GGA-PBEsol run on (100) Pd3Au8 surface (space group No. 12), 8.6 Å film finished: near-Fermi-level density of states (DOS, window half-width ≈ 0.2 eV) = 0.339 states/eV per atom
r2SCAN+rVV10 run on Sc12ZnIn3 (space group P4/mmm), Pb substituting for In (site 2 of 2), 1 in 6 finished: near-Fermi-level density of states (DOS, window half-width ≈ 0.4 eV) = 1.389 states/eV per atom
DD-r2SCANH+SOC run on Mg3ZnGa2P2N8 (space group No. 1) finished: calculated band gap Eg = 4.8 eV
rev-vdW-DF2 run on Ca2YZn3, (110) film, about 8 Å thick, with Mg for the outermost Ca finished: near-Fermi-level density of states (DOS, window half-width ≈ 0.2 eV) = 0.649 states/eV per atom
r²SCAN run on Fe2As2TeSe (space group No. 2) (remark: doubtful) finished: hole effective mass (harmonic mean over directions) = 1.330 m_e
r²SCAN run on Rb3MoSe4 (space group No. 217) finished: mean atomic volume = 36 Å^3/atom
r²SCAN run on Sr2Ir3AgGa4 (space group No. 21), Si on the Ga site (SiGa) (site 3 of 3), 1 in 12 finished: substitution energy E_sub = -0.4 eV
GGA-PBEsol run on Nb2Ru (space group No. 69) finished: mean atomic volume = 16 Å^3/atom
PBEsol+DMFT run on Mn3FeCoPd2Ni (space group C2/m) finished: maximum dynamically screened moment of a d shell in the paramagnetic state = 3.766 Bohr magnetons, maximum instantaneous local moment of a d shell = 3.877 Bohr magnetons
MS0 run on CrCo5As (space group No. 123), neutral Cr on the As site (CrAs), 28-atom cell, from the pure elements (remark: doubtful: it includes the strain energy of another functional's geometry) finished: formation energy E_f = 1.6 eV
HSE run on Hf2Ni12P7 (space group No. 174), W on the Hf site (WHf) (18-fold site), 1 in 4 finished: near-Fermi-level density of states (DOS, window half-width ≈ 0.4 eV) = 0.237 states/eV per atom
HSEsol run on V2Pd3 (space group I4/mmm), Co substituting for Pd (next to 4 Pd and 8 V), 1 in 15 finished: near-Fermi-level density of states (DOS, window half-width ≈ 0.4 eV) = 0.625 states/eV per atom